[DFT-r2SCAN] ordered In0.5Al0.5P (P-4m2, no. 115), yttrium at the indium position (Y_In): Y–P nearest-neighbour bond length for charge 0 = 2.68 Å, Y off-site displacement, q = 0 = 0.02 Å